compound; space group; case; theory; theoretical smallest direct gap [eV]
GaHF2; P4/mmm; constrained to the ScHF2 lattice; PBE0; 2.137